According to DD-PBE0 on HSE06 geometries, the Oᵢ-Ti_Zr complex in baddeleyite (zirconia) (charge +1, spin 1/2, about C1 symmetry, nucleus: O with 3 Zr at 2.06 to 2.14 Å and 1 O at 2.27 Å, 2.27 Å from the atom with the most spin) has an isotropic ¹⁷O hyperfine coupling a of -21.4 MHz, an axial ¹⁷O hyperfine coupling b (A∥ = a + 2b) of -22.2 MHz, a quadrupole coupling eQVzz/h of ¹⁷O of -1.26 MHz and a net spin on the atom (in its Voronoi cell) of 0.130 electrons.
According to r²SCAN, Sb on Ga's site in zinc-blende GaP (F-43m) (in its lowest form at each charge) (remark: not checked against measurements) has a transition level above valence band (+1/0) of 1.12 eV, a pressure coefficient of the transition level's height above the valence band (+1/0) of 13 meV/GPa and a pressure coefficient of the transition level's depth below the conduction band (+1/0) of -32 meV/GPa.
At the r2SCAN+rVV10 level, a C atom (in C4H10AlO; bonded to H, O and 2 C) of the adsorbed product of the step O-H* + AlMe2(OiPr) → O-AlMe(OiPr)* + CH4 on hydroxyl-terminated beta-Ga₂O₃ (010) surface carrying 5.8 OH/nm² at terminal sites and 5.8 OH/nm² at bridging sites (coverage 0.73 per nm²) (remark: the product may have lower forms) shows a bond length C-H of 1.09 Å, a bond length C-O of 1.46 Å, a bond length C-C of 1.52 Å and a height above the adsorbate-free surface's top heavy atom of 1.0 Å.
According to r²SCAN, Cd on Zn's site at the threading screw (c-type) dislocation in ZnO (P63mc) (Burgers vector [0001], line along [0001], lowest core structure found, one defect per 10.4 Å of line) has a distance from Cd to its nearest atom (in the bulk, charge 0) of 2.16 Å, a Löwdin charge of Cd (in the bulk, charge 0) of 1.44 e and a relaxation volume (in the bulk, charge 0) of 7.5 Å³.
According to r2SCAN ΔSCF on r2SCAN+rVV10 geometries, a surface Pd atom (bonded to 9 Pd, and to Mo of the adsorbate; 0.1 Å below the adsorbate-free surface's top heavy atom; one of 2 alike) beside the adsorbed product of the step MoCl5 → MoCl4* + Cl* on clean (111) surface of palladium (coverage 0.95 per nm²) (remark: its lab check passed, but had no case like this; may be in another magnetic state; the product may have lower forms; may include a change of magnetic state) has a core-level Pd 3d5/2 binding energy (from the Fermi level, calibrated to one measured line) of 335.51 eV, a core-level Pd 3d5/2 binding-energy shift (relative to the substrate's own line) of 0.43 eV and a final-state (screening) part of the Pd 3d5/2 shift (relative to the substrate's own line) of 0.02 eV.
According to RPBE//rev-vdW-DF2, Al(dmap)I adsorbed on Al-terminated Ni2Al3(10-11) (dmap: 1-dimethylamino-2-propoxide) (remark: the same calculation in rev-vdW-DF2 missed its lab check) has a formation energy (against Al(s), CH4(g), H2O(g), NH3(g), HI(g) and H2(g)) of 2.69 eV.
According to r2SCAN+rVV10, H-covered Au(100) at a coverage of 23.8 H atoms/nm², starting from the clean surface (1.34 nm² cell) (remark: a rebuilt layer, which a real surface needn't reach; from a provisional projection) has a mean ICOHP of the intact back bonds to Au before the modification (lifted surface Au bonded to 4 H of the added atoms) of -0.83 eV and a mean ICOHP of the intact back bonds to Au after the modification (lifted surface Au bonded to 4 H of the added atoms) of -0.38 eV.
At the rev-vdW-DF2 on r2SCAN+rVV10 geometries level, the reaction Si-H + CH3OH → Si-OCH3 + H2 of one molecule with one Si-H bond in a-Si:H with 10 at.% H (H₁₂Si₁₀₈ model) (mean over 3 typical bonds) (remark: barely checked against measurements; a learned potential made the glass; some cells of the glass have a lower form; probably about 0.2 eV too low, to judge by coupled cluster on molecules) shows a transition-state energy (relative to the free gas and the empty glass) of 1.95 eV.
According to PBEsol on r2SCAN geometries, Ni diffusing by the vacancy mechanism in vanadium aluminum carbide (P6₃/mmc) (on Al's site, paired with a vacancy of Al) (remark: the same calculation in r2SCAN missed its lab check) has an activation energy of diffusion at a fixed vacancy concentration of 0.98 eV.
At the DD-PBE0 + transition-state theory with r2SCAN prefactors level, amorphous indium gallium oxide (1:1 In:Ga) with one O replaced by Cl (mean over sites) (remark: a learned potential made the glass; not checked against measurements; a lower hop is often missed; one hop doesn't show how mobile it is) shows a log10 of the lowest-barrier hop's rate per second (charge +1, Cl moves to another place, at 100 °C) of -14.0, a log10 of the lowest-barrier hop's rate per second (charge +1, Cl moves to another place, at 250 °C) of -6.3 and a log10 of the lowest-barrier hop's rate per second (charge +1, Cl moves to another place, at 400 °C) of -2.1.
According to r2SCAN+rVV10, platinum atom replacing molybdenum in a free-standing 2H-MoSe₂ monolayer (remark: such values missed their lab check) has a transition level above valence band (+1/0) of 0.19 eV.
According to r2SCAN+rVV10, an orthorhombic (Pca2_1) ZrO₂(111) ferroelectric capacitor with Ru(0001) electrodes at zero bias (6 cation planes thick, hcp Ru strained to fit the film, abrupt single-domain model, polarization counted from cubic fluorite, with 1/2 H added for each outermost cation at its top interface, polarized away from the top interface, planes counted from the interface that the polarization points away from) (remark: not checked against measurements) has an out-of-plane polar cation-anion offset in cation plane 1 of 0.18 Å, an out-of-plane polar cation-anion offset in cation plane 2 of 0.19 Å, an out-of-plane polar cation-anion offset in cation plane 3 of 0.18 Å, an out-of-plane polar cation-anion offset in cation plane 4 of 0.18 Å, an out-of-plane polar cation-anion offset in cation plane 5 of 0.18 Å and an out-of-plane polar cation-anion offset in cation plane 6 of 0.23 Å.
At the optB88-vdW//rev-vdW-DF2 level, the reaction H2O* → OH* + H* on Rh(111) precovered with 2.5 Me-amd per nm² (1.57 nm² cell, Me-amd: N,N'-dimethylacetamidinate) (remark: the same calculation in rev-vdW-DF2 missed its lab check on clean surfaces' barriers; it binds differently on the clean surface; the clean surface's cell may differ in width) shows an energy of the transition state less that on the clean surface, both relative to the gas of -0.14 eV.
According to r²SCAN, Zn_Ti in a-Ti₃₅Al₁₅N₅₀ (mean over sites) (remark: not checked against measurements; a learned potential made the glass) has a substitution energy (against bulk Zn and bulk Ti) of 2.63 eV.
According to RPBE//rev-vdW-DF2, the reaction SiF* → F* + Si* on Si-terminated tetragonal WSi2(112) precovered with 4.8 Cl per nm² (1.24 nm² cell) has an activation barrier from the adsorbed reactant of 1.57 eV and an energy of the transition state less that on the clean surface, both relative to the gas of 0.86 eV.
According to rev-vdW-DF2, an ordered monolayer of the alkyne C20H38 (R-C≡CH → RCC* + ½ H2, R = octadecyl) on unmodified RuAl (110) surface (3.19 molecules per nm², 2 per cell) (remark: not checked against measurements; r2SCAN+rVV10's magnetism here may be an artefact) has a reaction energy per molecule (from the uncoated surface and the gas, negative if favourable) of -3.59 eV, a reaction energy per area (from the uncoated surface and the gas, negative if favourable) of -11.5 eV/nm² and a work function of the uncoated surface of 4.97 eV.